Calculated properties

formula; system; theory; shortest Se-I distance [Å]
gaseous SeI4⁺; doublet, rearranged, cation of: selenium tetraiodide; ωB97X-D3(BJ); 2.438